Within HSE06, Ba on Hf's site next to W on Hf's site in monoclinic HfO2 [P21/c] (charge +1, spin 1/2, about C1 symmetry, nucleus: Ba with 8 O at 2.41 to 3.27 Å, part of the defect, 4.43 Å from the atom with the most spin) (remark: a lower, rearranged state exists; the isotropic part lacks core polarization) is found to have a principal ¹³⁷Ba hyperfine value (smallest in size) of 53.7 MHz, a principal ¹³⁷Ba hyperfine value (middle in size) of 54.1 MHz and a principal ¹³⁷Ba hyperfine value (largest in size) of 132 MHz.